Calculated properties

compound	case	theory	remark	lowest-energy removal cost among the sites examined, any ligands taken off the surface [eV]
initially bare bixbyite-type In<sub>2</sub>O<sub>3</sub>(111) after O → 2 F exchange at 6.8 O sites per nm²	removal of one surface atom as InF3(g), 1.78 nm² cell	HSE06//r²SCAN+rVV10	not checked against measurements; a rebuilt layer, which a real surface needn't reach; an upper bound	4.45
Si(111)-H surface (one H on each top Si atom) at an adsorbed HCl coverage of 2.6 per nm²	removal of one surface atom as SiCl2(g), 1.15 nm² cell	rev-vdW-DF2//r²SCAN+rVV10	not checked against measurements; a rebuilt layer, which a real surface needn't reach; an upper bound	1.72
initially bare Si0.5Ge0.5(100), with buckled dimers (p(2×2)), after adsorbing 6.5 HF per nm²	removal of one surface atom as SiF4(g), 1.23 nm² cell	HSE06//r²SCAN+rVV10	not checked against measurements; a rebuilt layer, which a real surface needn't reach; an upper bound; one random arrangement of the alloy	1.19
α-quartz SiO2(0001) with 9.7 geminal silanols per nm², after adsorbing 1.4 HF per nm²	removal of one surface atom as H2O(g), 1.44 nm² cell	r²SCAN+rVV10	not checked against measurements; an upper bound	0.70